## amorphous InGaZnO4 with a low mass density of 4.75 g cm⁻³, O atom (neighbours Ga at 1.82 Å (which has 4 O), In at 2.10 Å (5 O), In at 2.13 Å (6 O)), sample 2, generated by quenching, no defect introduced, smeared by 1 eV, energy axis anchored to the peak position measured for ZnO
r2SCAN with a full core hole results
remark: not checked against measurements; a learned potential made the glass
cross section at the 1st of 3 maxima in the O K-edge NEXAFS spectrum: 0.86 Mb
peak absorption cross section at the oxygen K edge (2nd peak out of 3): 0.89 Mb
oxygen K-edge X-ray absorption cross section at peak 3 of 3: 0.38 Mb